DFT results

In6SnBi in P4/mmm, tetragonal | DFT (r2SCAN) | unscreened plasma energy of free electrons 7.96 eV | least unscreened plasma energy over polarisations 7.83 eV | lowest plasmon 11.31 eV | plasmonic quality −ε1/ε2 at 633 nm 1.6 | sunlight absorbed by an opaque piece 14 % | daylight through a 10 nm film 14 %
Pd5Pt2Ga3 in C2/m | DFT (r2SCAN) | unscreened plasma energy of free electrons 3.76 eV | least unscreened plasma energy over polarisations 2.77 eV | plasmonic quality −ε1/ε2 at 633 nm 0.27 | sunlight absorbed by an opaque piece 37 % | daylight through a 10 nm film 22 % | width of hyperbolic range 0.00 eV